non-crystalline GeSe$_{2}$, one HF molecule, single-cell bottleneck, center-to-nearest-atom distance 2.61 Å in the pristine glass, closest approach 2.14 Å between H and Se, evaluated at the transition state by r2SCAN+rVV10 (remark: a learned potential made the glass) -> Bader charge q$_{mol}$ of the molecule -0.10 e, intramolecular bond distance 0.961 Å, maximum atomic displacement of the glass 0.62 Å, energy cost of deforming the glass 0.21 eV
non-crystalline TiSi$_{2}$O$_{6}$, one H2O molecule, most favorable site in one cell, center to nearest glass atom 2.09 Å before insertion, shortest contact after insertion 1.61 Å for H–O, no thermal motion by r2SCAN+rVV10 (remark: a learned potential made the glass; bonds of the glass change) -> Bader charge q$_{mol}$ of the molecule 0.07 e, longest intramolecular bond length 1.002 Å, maximum atomic displacement of the glass 0.91 Å, energy cost of deforming the glass 0.81 eV
amorphous GeSe, one H2O molecule, at one cell's bottleneck, centred 1.98 Å from the nearest atom of the undisturbed glass, closest contact H to Se 2.06 Å, at the transition state by r2SCAN+rVV10 (remark: a learned potential made the glass; a lower path may be missing) -> Bader charge q$_{mol}$ of the molecule -0.07 e, longest intramolecular bond length 0.990 Å, maximum atomic displacement of the glass 1.06 Å, energy cost of deforming the glass 0.74 eV
non-crystalline Y$_{2}$Si$_{2}$O$_{7}$, one H2 molecule, most favorable site in one cell, center to nearest glass atom 2.57 Å before insertion, shortest contact after insertion 2.24 Å for H–O, no thermal motion by r2SCAN+rVV10 (remark: a learned potential made the glass) -> Bader charge q$_{mol}$ of the molecule -0.02 e, intramolecular bond distance 0.753 Å, maximum atomic displacement of the glass 0.08 Å, energy cost of deforming the glass 0.03 eV